CaNi3CuB [P6/mmm], Cu-site Zn (Zn_Cu), substitution level 1/6 by r²SCAN → unit cell dimension a 5.068 angstrom, c-axis length 6.763 angstrom, average of the 6 shortest interatomic distances from the doping site 2.500 angstrom, atomic volume change ΔΩ/Ω_0 0.452 %
PuO2 [Fm-3m], O-site N (N_O), substitution level 1/16 by r²SCAN (remark: doubtful: the cell isn't fully relaxed) → density of states within about 0.4 eV of the Fermi energy 0.529 states/eV per atom, spin polarisation near the Fermi level 100 %, net μ_spin per cell 31 Bohr magnetons, highest spin moment of any atom 4.116 Bohr magnetons
VNi3 [Pmmn], (100) surface, 8.1 Å film by SOGGA → specific surface energy 2.71 J/m²
CaSn2Bi2(0001) surface [R-3m], slab thickness = 8.9 Å by HSE → ionization potential (IP) 4.01 eV
ordered Mg0.5Hg0.5S(010) surface [Cm], slab thickness = 6.2 Å by sX-LDA → ionization potential (IP) 6.51 eV
NiCuZnAl [P4mm], Pb substituting for Al, 1 in 8 by r2SCAN+SOC → density of states within about 0.4 eV of the Fermi energy 0.341 states/eV per atom
Ti5WMn4(110) surface [P4/mmm], slab thickness = 8.4 Å by MACE-MPA-0 (machine-learned potential) → specific surface energy 2.22 J/m²
Zr6MnSn2 [P-62m] by WC → computed band-gap energy 0.00 eV
ordered InP0.5As0.5(11-20) surface [P-6m2], slab thickness = 3.9 Å by r²SCAN (remark: doubtful) → density of states within about 0.2 eV of the Fermi energy 0.338 states/eV per atom
Ba2Ag2Cu2Se3S [Cm] by r2SCAN+SOC (remark: doubtful: the cell and its end members may not have kept one structure) → formation energy referenced to the Cmme phases of BaAgCuSe2 and BaAgCuS2 -0.703 meV per atom
ordered Rb0.5K1.5AgSb [Pm] by GGA-PBEsol → computed largest energy gap near the Fermi level 1.097 eV, computed energy gap between occupied and unoccupied states 1.097 eV
MgC2 [P42/mnm], Mg-site Re (Re_Mg), substitution level 1/16 by GGA-PBEsol (remark: doubtful: two programs disagree under PBEsol) → highest spin moment of any atom 0.458 Bohr magnetons
Zr8Ni15PdSb8 [P3m1] by GGA-PBEsol → density of states within about 0.4 eV of the Fermi energy 0.612 states/eV per atom
RbNaMgO2(001) surface [C2/c], slab thickness = 9.3 Å by r²SCAN → ionization potential (IP) 3.62 eV
Rh2Co3(10-11) surface [R-3m], slab thickness = 11.2 Å by r²SCAN → computed band-gap energy 0.00 eV
Hf6Zn5CoN2 [Cm], close pair by LDA (remark: doubtful: it includes the strain energy of another functional's geometry) → E_int of the pair (< 0 for attraction) 0.014 eV
double perovskite Ba2NiOsO6, O-site S (S_O), substitution level 1/24 by GGA-PBEsol → substitution energy 3.19 eV
Sr3Zn3Al [P-1] by HSE → density of states within about 0.4 eV of the Fermi energy 0.568 states/eV per atom
ordered PtS1.5Se0.25Te0.25 [P3m1] by LDA → density of states within about 0.4 eV of the Fermi energy 0.213 states/eV per atom
ordered Mg0.25Zn0.75Te [P3m1] by HSE → atomic volume 30.2 A^3/atom
TaNb2WS8 [R3m], S-site Cl (Cl_S) (site 5 of 8), substitution level 1/24 by r²SCAN (remark: doubtful: it includes the strain energy of another functional's geometry) → substitution energy -0.58 eV
YSc2In3N6 [Pmm2], In-site Ge (Ge_In) (site 1 of 3), substitution level 1/6 by r2SCAN+SOC → substitution energy 1.67 eV
Ti5Pd3(110) surface [P4/mmm], slab thickness = 4.1 Å by HSE → WF 3.72 eV
Fe3As(0001) surface [P63/mmc], slab thickness = 8.4 Å by HSE03 → computed band-gap energy 0.00 eV